Simulation summary

When Ta2V4C3N3 (P3m1) (on the lattice of Ta2Nb4C3N3) is calculated with r2SCAN+SOC, the D(E) averaged from about 0.4 eV below to about 0.4 eV above EF is 0.594 states/eV per atom.